Computed values

We ran HSE06 on a pair made of a substitutional carbon impurity at the oxygen site and a substitutional scandium impurity at the hafnium site in ordered Hf₀.₅Zr₀.₅O₂ (space group Pc, #7) (an ordered alloy, in its lowest form at each charge) (remark: the pair may not be bound; its two charges lie on unlike sites or axes; not checked against measurements) and found that its transition level above valence band (-1/-3) is 3.48 eV, its pressure coefficient of the transition level's height above the valence band (-1/-3) is 12 meV/GPa and its pressure coefficient of the transition level's depth below the conduction band (-1/-3) is -1 meV/GPa.
When B substituting for Si at the Σ3 (112)[1-10] symmetric tilt grain boundary in diamond-cubic Si (charge 0, one solute atom per 1.45 nm²) is calculated with r2SCAN (remark: not checked against measurements; its zero is rough, as the thin grains aren't like the bulk; a carrier is delocalized, so it depends on the cell's size), the segregation energy from a substitutional site in bulk Si (negative if bound) (most stable site) is -0.21 eV.
When the dissociation of adsorbed NH₃ into adsorbed NH₂ and H on Rh(111) at an EtCp precoverage of 1.9 nm⁻² (1.57 nm² cell) is calculated with r2SCAN+rVV10//rev-vdW-DF2 (remark: the same calculation in rev-vdW-DF2 missed its lab check on clean surfaces' barriers; the slab's lower magnetic state isn't used), the activation barrier from the adsorbed reactant is 1.18 eV, the reverse activation barrier from the separately adsorbed products is 1.25 eV and the energy of the transition state relative to the gas-phase reactant is 0.35 eV.
When Si on C's site next to a vacancy of C in 4H-SiC (space group P63mc) (on the hexagonal site of C and the quasi-cubic site of C, net spin 1 μB at charge +1 and 0 μB at charge 0, in a metastable form at charge +1) is calculated with HSE06 + one-dimensional multiphonon theory (remark: from an extrapolated curve; such values missed their lab check badly, and real capture can be far faster), the direct multiphonon capture cross-section at 300 K (hole capture at charge 0) is 7.6e-17 cm², the direct multiphonon capture cross-section at 150 K (hole capture at charge 0) is 6e-17 cm², the direct multiphonon capture cross-section at 450 K (hole capture at charge 0) is 1.2e-16 cm², the direct multiphonon capture coefficient at 300 K (hole capture at charge 0) is 6.9e-10 cm³/s and the activation energy of the capture cross-section near 300 K (hole capture at charge 0) is 0.02 eV.